Calculated properties

Within r2SCAN+rVV10, the (001) surface of CuIn2AsTe2 (I-4m2) (remark: may be polar) is found to have a surface energy γ of 0.99 J/m2.

Within r2SCAN, the L21 Au₂HfIn (110) surface is found to have a surface energy γ of 1.12 J/m2.